First-principles data

Within PBE, rhombohedral MgZn4Se5 in R3m, rhombohedral is found to have a formation energy of -0.8 eV/atom.

V5Pd9As7 in Amm2 was studied in PBE, where its formation energy equals -0.3 eV/atom.

Within PBEsol, monoclinic FePd3B4 in Pm, monoclinic is found to have a formation energy of -0.1 eV/atom.

hexagonal K3Rb3Bi2 in P-6m2, hexagonal was studied in PBEsol, where its formation energy equals -0.4 eV/atom.

tetragonal Ruddlesden-Popper Sr3Hf2O7 was studied in PBEsol, where its formation energy equals -3.4 eV/atom.

Cs2Pb2Cl5Br in Cmmm was studied in PET-OMat-S (machine-learned potential), where its formation energy equals -1.7 eV/atom.

Within PET-OMAD-S (machine-learned potential), cubic LiCl (lithium chloride) in F-43m, cubic (remark: doubtful: it includes the strain energy of another functional's geometry) is found to have a formation energy of -1.9 eV/atom. Experiment gives LiCl (cubic, Fm-3m) a formation enthalpy of -408.8 kJ/mol (298 K).

18H-silicon carbide was studied in PET-OMat-S (machine-learned potential), where its formation energy equals -0.3 eV/atom. When SiC (phase not stated) is measured, the formation enthalpy is -65.3 kJ/mol, or -0.338 eV/atom (298 K, marked uncertain).

cubic MgV2O6 (magnesium metavanadate) in Fm-3m, cubic was studied in PBEsol (remark: doubtful: it includes the strain energy of another functional's geometry), where its formation energy equals -2.2 eV/atom. In the lab, MgV2O6 (C2/m) shows a formation enthalpy of -526.19 kcal/mol (298 K).

tetragonal Cr5B2Si in I4/mcm, tetragonal was studied in vdW-DF (remark: doubtful: it includes the strain energy of another functional's geometry), where its formation energy equals -0.3 eV/atom.

Within PBEsol, cubic Rb2PbCl6 (rubidium hexachloroplumbate) in Fm-3m, cubic is found to have a formation energy of -1.4 eV/atom. As measured, it has a formation enthalpy of -1293 kJ/mol (single crystal, 298 K).

monoclinic GaAlN2 in C2/m, monoclinic was studied in WC (remark: doubtful: it includes the strain energy of another functional's geometry), where its formation energy equals -0.8 eV/atom.

Within PBE, cubic CrGa4 in Im-3m, cubic is found to have a formation energy of -0.2 eV/atom.

monoclinic NbPt2Se4Te2 in C2/m, monoclinic was studied in PBEsol, where its formation energy equals -0.3 eV/atom.

Within PBE, TaCrCN in P3m1 (remark: doubtful: it includes the strain energy of another functional's geometry) is found to have a formation energy of -0.4 eV/atom.

Within PBE, tetragonal Li2FeCuO4 in I-4m2, tetragonal (remark: doubtful: it includes the strain energy of another functional's geometry) is found to have a formation energy of -1.3 eV/atom.